With r²SCAN+U, we obtain for tetragonal Sr$_2$FeRuO$_6$ in No. 127 a density of 5.90 g/cm³, an energy above competing phases of 38 meV/atom and a states at Fermi level of 0.10 per eV per atom.
Calculations on orthorhombic K$_2$ZnSn in No. 63 with DFT (r2SCAN) yield a density of 3.07 g/cm³ and a cohesive energy of 1.86 eV/atom.
With DFT (r2SCAN), we obtain for tetragonal Tl$_3$MgOF$_5$ in No. 107 a density of 7.85 g/cm³, an energy above competing phases of 106 meV/atom and a cohesive energy of 3.74 eV/atom.
With r²SCAN+rVV10, we obtain for orthorhombic Sb$_2$S$_3$ (antimony trisulfide) in No. 34 a net magnetic moment of 0.00 μB/atom.